Li2CaMgBr6 [R3] was studied in G0W0+BSE, where its refractive index at 589 nm with excitons equals 1.873.
Within vdW-DF-C09, a neutral Te-on-S antisite defect ($\mathrm{Te_{S}}$) (site 2 of 7) in trigonal S$_{7}$TeVW$_{3}$ [No. 156] (36-atom cell, μ$_{i}$ = μ$_{i}$(pure element)) (remark: doubtful: it includes the strain energy of another functional's geometry) is found to have a formation energy of 1.61 eV.
The (11-20) surface of Li4SrAs2 [R-3m] (6.6 Å film) was studied in SCAN, where its electron affinity equals 3.10 eV.
Within OFR2, Pb incorporated on the Al sublattice ($\mathrm{Pb_{Al}}$) (site 2 of 5) in tetragonal Al$_{7}$AuLa$_{2}$ [No. 99] (1/28 substitution) is found to have a density of states within about 0.4 eV of the Fermi level of 0.409 states/eV per atom.